Simulation summary

According to r2SCAN, Pd(Ni) (next to 10 Ni and 2 Rh) in RhNi7 (Fm-3m) (1 in 28) has a DOS within ~0.4 eV of EF of 1.156 states/eV per atom, a DOS spin polarization near EF of -66.44 %, a net magnetic moment of the simulation cell (spin only) of 24.07 μ_B and a largest single-site spin moment (m_max) of 0.904 μ_B.
At the rVV10 level, neutral v(S) (site 6 of 6) in Mo3VS6Se2 (Cm) (24-atom cell) shows a DOS within ~0.4 eV of EF of 0.337 states/eV per atom, a DOS spin polarization near EF of 0.73 %, a net magnetic moment of the simulation cell (spin only) of 0.572 μ_B and a largest single-site spin moment (m_max) of 0.295 μ_B.
At the r2SCAN level, the TiMo2(110) surface (I4/mmm) (4.4 Å film) shows a mean NN distance of 2.519 Å, a height difference between the highest and lowest nuclei in the film of 2.025 Å and a minimum interatomic distance of 2.475 Å.
According to r2SCAN, Fe(Ni) in CoNiCu5 (I4mm) (1 in 5) has a lattice parameter a of 2.502 Å, a unit cell dimension c of 25.20 Å, a mean dopant-site bond length (CN = 12) of 2.508 Å and a change in average atomic volume of 0.582 %.
According to r²SCAN+D3(BJ), a freestanding sheet of titanium(IV) telluride (P63mc) (1 layer) has a cleavage energy Ecl of 0.4 J m⁻².
According to MACE-MPA-0 (machine-learned potential), Ca3MgS3O (Amm2) has a bulk modulus K of 52 GPa.
According to GFN1-xTB (tight binding), B3N2As (P3m1) has a DOS within ~0.4 eV of EF of 0.014 states/eV per atom.
According to HSE06, the CrB-type YGe(110) surface (Cmcm) (3.9 Å film) has a DOS within ~0.2 eV of EF of 0.838 states/eV per atom.